Simulation summary

When a Ga atom (bonded to 5 O; 3.76 Å from the defect) at interstitial H (charge -1; as a hydroxyl; nearest metals Ga at 2.5 Å, In at 2.7 Å, Zn at 3.0 Å, In at 3.4 Å and In at 3.5 Å) in a-InGaZnO4 cooled at a rate of 270 × 10¹² K/s is calculated with HSE06 on r²SCAN geometries (remark: such values missed their lab check; a learned potential made the glass; it may ionize in a larger cell; metals trap two of the electrons, and in HSE06 such forms are almost never as stable as charge +1), the quadrupole coupling C_Q of ⁷¹Ga is -7.7 MHz.